compound  space group  method  result
triclinic Mn2FeMoO6  No. 1  r2SCAN+U  hole mass (at 25° from c) 2.3 m_e; hole mass (at 29° from b) 3.8 m_e; hole mass (at 36° from the normal to the bc plane) 10 m_e
monoclinic K2V8O21  No. 12  r²SCAN  hole mass (along b) 2.7 m_e; hole mass (along a) 16 m_e
orthorhombic K2BePo2  No. 72  r2SCAN+rVV10  hole mass (along c) 1.3 m_e; hole mass (along b) 3.0 m_e; hole mass (along a) 3.2 m_e
hexagonal FeScO3  No. 194  r2SCAN+U  hole mass (in the ab plane) 4.0 m_e; hole mass (along c) 1.8 m_e